Within MACE-MPA-0+D3(BJ) (machine-learned potential), ZnAl2SnN4 [Pm, no. 6] is found to have a volume of 12.1 Å³/atom. Within hybrid DFT (HSE06), MoN [P63/mmc, no. 194] ((11-20) in-plane biaxial strain of -1.5%) is found to have a density of states within about 0.2 eV of the Fermi level of 0.274 states/eV per atom, an energy relative to the unstrained cell of 11.91 meV/atom and a mean in-plane stress, positive in tension of -13.19 GPa. Mn5Pt4Au [P4/mmm, no. 123] was studied in DFT (LDA) (remark: not the ground state; doubtful: it includes the strain energy of another functional's geometry), where its formation energy equals 0.02 eV/atom. Within hybrid DFT (HSE06), MnCo3Pt2Ni2 [P-4m2, no. 115] (under 4 GPa) is found to have a density of states within about 0.2 eV of the Fermi level of 0.346 states/eV per atom, a spin polarisation near the Fermi level of -35.29 % and a largest spin moment on one atom of 3.945 μB.